{"compound": "Al2In2N5Sc", "space_group": "R3m", "method": "MACE-MPA-0 (machine-learned potential)", "elastic constant C44 [GPa]": 49.38, "Poisson's ratio (Hill average)": 0.313, "longitudinal speed of sound in a polycrystal [km/s]": 6.659, "transverse speed of sound in a polycrystal [km/s]": 3.476, "elastic Debye temperature [K]": 485.6}